Simulation summary

* wurtzite GaN (P63mc), interstitial Ca, in the lowest form on its migration path: DFT-r2SCAN (remark: not checked against measurements) relaxation volume ΔV_rel of the +2 charge state, Fermi energy at the valence band edge 20.3 Å³, trace of the relaxation volume tensor for q = +2, E_F at the CBM 31.7 Å³
* cubic yttrium sesquioxide, Ni atom occupying an Y lattice site, energetically preferred configuration in each charge state: DD-r2SCAN (remark: not checked against measurements) relaxation volume ΔV_rel of the -1 charge state, Fermi energy at the valence band edge -7.2 Å³, trace of the relaxation volume tensor for q = -1, E_F at the CBM -11.9 Å³
* alpha-quartz silicon(IV) oxide, Ag in an interstitial position, energetically preferred configuration in each charge state: DD-r2SCAN (remark: not checked against measurements) relaxation volume ΔV_rel of the +2 charge state, Fermi energy at the valence band edge 7.5 Å³, trace of the relaxation volume tensor for q = +2, E_F at the CBM 48.9 Å³
* beta-trisilicon tetranitride, B atom occupying a Si lattice site, energetically preferred configuration in each charge state: DFT-HSE06 (remark: not checked against measurements) relaxation volume ΔV_rel of the -1 charge state, Fermi energy at the valence band edge -7.1 Å³, trace of the relaxation volume tensor for q = -1, E_F at the CBM -9.3 Å³, dΔE_f/dε for (001) in-plane biaxial strain (positive in tension), q = -1, ε_F = 0 at the VBM 187 meV/%, rate of change of the formation energy with uniaxial-stress tensile strain along [100], q = -1, Fermi energy at the valence band edge, lowest value over orientations 51 meV/%, max. dE_f/dε over orientations (uniaxial stress ∥ [100], tensile ε > 0, q = -1, E_F = E_VBM) 60 meV/%